Calculated properties

According to HSE06, the point defect Sn(Y) in cubic yttrium sesquioxide (on the Y site with 6 O neighbours at a mean 2.28 Å, net spin 0 μB at charge +1 and 1 μB at charge 0) (remark: one charge is never the lowest (negative U); the host also self-traps holes; such values missed their lab check) has a PL band width W(0 K) for hole capture by the 0 state of 0.69 eV.

According to r²SCAN, the V(O)-N(O) associate in baddeleyite-type hafnium(IV) oxide (on the O site with 3 Hf neighbours at a mean 2.08 Å and the O site with 3 Hf neighbours at a mean 2.08 Å, net spin 1 μB at charge +2 and 0 μB at charge +1, in a metastable form at charge +1) (remark: one charge is never the lowest (negative U); such values missed their lab check) has an emission bandwidth at 0 K for electron capture by a center of charge +2 of 0.51 eV.

At the HSE06 level, the H(i)-Ga(Al) associate in α-aluminum(III) oxide [No. 167] (net spin 1 μB at charge -2 and 0 μB at charge -3, in a metastable form at charge -2) (remark: it has rearranged away from the named sites; the pair isn't bound at some charges; such values missed their lab check) shows a PL band width W(0 K) for hole capture by the -3 state of 0.80 eV.

According to HSE06, the point defect C(O) in monoclinic zirconium(IV) oxide (on the O site with 4 Zr neighbours at a mean 2.21 Å, net spin 1 μB at charge +1 and 0 μB at charge 0, in a metastable form at charge +1) (remark: one charge is never the lowest (negative U); such values missed their lab check) has an emission bandwidth at 0 K for electron capture by a center of charge +1 of 0.51 eV.

At the DD-r2SCAN level, the Si(N)-Al(Si) associate in beta-trisilicon tetranitride [No. 176] (on the N site with 3 Si neighbours at a mean 1.73 Å, net spin 0 μB at charge +2 and 1 μB at charge +1) (remark: it has rearranged away from the named sites; one charge is never the lowest (negative U); such values missed their lab check) shows an emission bandwidth at 0 K for electron capture by a center of charge +2 of 0.54 eV.

At the r²SCAN level, the V(Zn)-N(O) associate in zinc monoxide (ZnO) (net spin 2 μB at charge -1 and 1 μB at charge -2) (remark: one charge is never the lowest (negative U); such values missed their lab check) shows a PL band width W(0 K) for hole capture by the -2 state of 0.30 eV.

At the HISS level, a vacancy of Mg in MgO [Fm-3m] (net spin 3 μB at charge +1 and 2 μB at charge 0) (remark: such values missed their lab check) shows an emission bandwidth at 0 K for electron capture by a center of charge +1 of 0.67 eV.

According to HSE06, the Si(C)-Mg(Si) associate in 4H-carborundum [No. 186] (on the hexagonal site of Si and the quasi-cubic site of C, net spin 2 μB at charge +2 and 1 μB at charge +1, in a metastable form at charge +2) (remark: it has rearranged away from the named sites; one charge is never the lowest (negative U); such values missed their lab check) has an emission bandwidth at 0 K for electron capture by a center of charge +2 of 0.39 eV.

At the DD-r2SCAN level, the In(Ge)-In(Ge) associate in germanium (Ge) (net spin 1 μB at charge -1 and 0 μB at charge -2) (remark: the pair isn't bound at some charges; such values missed their lab check) shows a PL band width W(0 K) for hole capture by the -2 state of 0.10 eV.

At the HSE06 level, As on N's site next to F on N's site in wurtzite GaN [P63mc] (net spin 1 μB at charge +1 and 0 μB at charge 0) (remark: one charge is never the lowest (negative U); such values missed their lab check) shows a PL band width W(0 K) for hole capture by the 0 state of 0.43 eV.

At the DD-r2SCAN level, the O(i)-P(Si) associate in alpha-quartz silicon(IV) oxide (net spin 1 μB at charge 0 and 0 μB at charge -1, in a metastable form at charge -1) (remark: such values missed their lab check) shows an emission bandwidth at 0 K for electron capture by a center of charge 0 of 0.76 eV and a PL band width W(0 K) for hole capture by the -1 state of 0.73 eV.

At the HSE06 level, the point defect W(i) in gallium monoarsenide (GaAs) (net spin 2 μB at charge +2 and 1 μB at charge +1) (remark: such values missed their lab check) shows an emission bandwidth at 0 K for electron capture by a center of charge +2 of 0.11 eV and a PL band width W(0 K) for hole capture by the +1 state of 0.12 eV.

According to HISS, the point defect Se(Zn) in zinc monoselenide (ZnSe) (net spin 1 μB at charge +1 and 0 μB at charge 0) (remark: such values missed their lab check) has an emission bandwidth at 0 K for electron capture by a center of charge +1 of 0.25 eV and a PL band width W(0 K) for hole capture by the 0 state of 0.15 eV.

According to DD-r2SCAN, the point defect Mo(Al) in aluminium nitride (AlN) (net spin 3 μB at charge 0 and 4 μB at charge -1, in a metastable form at charge 0) (remark: such values missed their lab check) has an emission bandwidth at 0 K for electron capture by a center of charge 0 of 0.49 eV.

At the HSE06 level, the point defect Cl(C) in cubic diamond (carbon) (net spin 2 μB at charge -1 and 1 μB at charge -2) (remark: such values missed their lab check) shows a PL band width W(0 K) for hole capture by the -2 state of 0.26 eV.

At the HSE06 level, the H(i)-C(Si) associate in zincblende SiGe (an ordered alloy, net spin 1 μB at charge 0 and 0 μB at charge -1, in a metastable form at charge -1) (remark: the same atoms are lower as another defect; such values missed their lab check) shows a PL band width W(0 K) for hole capture by the -1 state of 0.15 eV.

At the DD-r2SCAN level, the S(Si)-Ga(Si) associate in elemental silicon (Si) (net spin 0 μB at charge +1 and 1 μB at charge 0) (remark: such values missed their lab check) shows an emission bandwidth at 0 K for electron capture by a center of charge +1 of 0.07 eV and a PL band width W(0 K) for hole capture by the 0 state of 0.08 eV.

At the r²SCAN level, the point defect Mn(Si) in disilicon dinitride oxide (Si2N2O) [No. 36] (net spin 4 μB at charge -1 and 5 μB at charge -2) (remark: such values missed their lab check) shows an emission bandwidth at 0 K for electron capture by a center of charge -1 of 0.57 eV and a PL band width W(0 K) for hole capture by the -2 state of 0.56 eV.

At the DD-r2SCAN level, Sn on La's site in hexagonal La2O3 [P-3m1] (net spin 0 μB at charge +1 and 1 μB at charge 0, in a metastable form at charge +1) (remark: one charge is never the lowest (negative U); such values missed their lab check) shows an emission bandwidth at 0 K for electron capture by a center of charge +1 of 0.53 eV.

According to HISS, Cr on Sn's site in rutile SnO2 [P42/mnm] (net spin 1 μB at charge +1 and 2 μB at charge 0) (remark: the spin is unsure; such values missed their lab check) has an emission bandwidth at 0 K for electron capture by a center of charge +1 of 0.56 eV.

At the r²SCAN level, the point defect N(O) in α-quartz germanium(IV) oxide [No. 152] (net spin 1 μB at charge 0 and 0 μB at charge -1) (remark: such values missed their lab check) shows a PL band width W(0 K) for hole capture by the -1 state of 0.52 eV.

According to DD-r2SCAN, Rh on Ga's site in zinc-blende GaP [F-43m] (net spin 3 μB at charge -1 and 2 μB at charge -2) (remark: such values missed their lab check) has an emission bandwidth at 0 K for electron capture by a center of charge -1 of 0.14 eV and a PL band width W(0 K) for hole capture by the -2 state of 0.15 eV.

At the DD-r2SCAN level, the point defect N(O) in hafnium zirconate (HfZrO4) [No. 7] (on the O site with 2 Hf + 2 Zr neighbours at a mean 2.19 Å, and after taking an electron on the O site with 2 Hf + 2 Zr neighbours at a mean 2.19 Å, net spin 0 μB at charge +5 and 1 μB at charge +4, in a metastable form at charge +4) (remark: it has rearranged away from the named sites; one charge is never the lowest (negative U); an unsure charge correction; a lower structure may be missing; the host also self-traps holes; such values missed their lab check) shows a PL band width W(0 K) for hole capture by the +4 state of 0.48 eV.

According to r²SCAN, the V(O)-S(O) associate in beta-gallium sesquioxide (on the O site with 3 Ga neighbours at a mean 1.91 Å and the O site with 3 Ga neighbours at a mean 1.91 Å, net spin 1 μB at charge +1 and 0 μB at charge 0, in a metastable form at charge 0) (remark: one charge is never the lowest (negative U); the host also self-traps holes; such values missed their lab check) has a PL band width W(0 K) for hole capture by the 0 state of 0.48 eV.

At the r²SCAN level, the point defect V(As) in aluminium arsenide (AlAs) (net spin 0 μB at charge +1 and 1 μB at charge 0) (remark: one charge is never the lowest (negative U); such values missed their lab check) shows a PL band width W(0 K) for hole capture by the 0 state of 0.21 eV.

According to r²SCAN, the point defect V(Se) in 2H-tungsten(IV) selenide (net spin 0 μB at charge 0 and 1 μB at charge -1) (remark: such values missed their lab check) has a PL band width W(0 K) for hole capture by the -1 state of 0.09 eV.